| Formula | System | Functional | Remark | Segregation energy from its most stable site in bulk Mo (negative if bound) (most stable site) [eV] |
|---|---|---|---|---|
| C at a symmetric tilt GB (Σ11, GB plane (332), rotation axis [1-10]) in Mo (bcc) | solute coverage of 1.07 nm⁻² | r2SCAN meta-GGA | this method missed its lab check | -2.14 |